When WSSe (space group P6̄m2, hexagonal) (-2% biaxial strain in the (0001) plane) is calculated with LDA+SOC, the electron effective mass m* is 0.43 m0. We ran PBE+D3 on orthorhombic SrSnO3 (space group Pnma) (+2% uniaxial strain along [010]) and found that its electron effective mass m* is 0.40 m0. When Mg₂HfTiO₆ (space group Fm3̄m, cubic) is calculated with LDA, the electron effective mass m* is 0.28 m0. We ran r2SCAN on MgTeO (space group R3, rhombohedral) and found that its electron effective mass m* is 0.54 m0. We ran r2SCAN on HfZrSi₂Se₈ (space group C222, orthorhombic) and found that its electron effective mass m* is 0.51 m0. We ran vdW-DF-cx on ScN (space group P6₃/mmc, hexagonal) (+1.12% shear strain between [0001] and [1-100]) and found that its electron effective mass m* is 0.34 m0. We ran PBE on Ag₅Ti₂F₁₃ (space group C2/m, monoclinic) (+1.5% biaxial strain in the (001) plane, other dimensions held) (remark: doubtful) and found that its electron effective mass m* is 1.02 m0. When BaGa2HfO6 (space group I-42m) is calculated with optB86b-vdW, the electron effective mass m* is 0.41 m0. When AlVO₄ (space group P6₃mc, hexagonal) is calculated with r2SCAN, the electron effective mass m* is 3.14 m0. We ran PBEsol on PbHfO₂F₂ (space group R3m, rhombohedral) (remark: doubtful) and found that its electron effective mass m* is 0.49 m0. When Mg5Zn2S7 (space group Immm) is calculated with vdW-DF-cx, the electron effective mass m* is 0.45 m0. When TaVO5 (space group Cm) (+1.5% uniaxial strain along [100]) is calculated with PBEsol, the electron effective mass m* is 3.30 m0.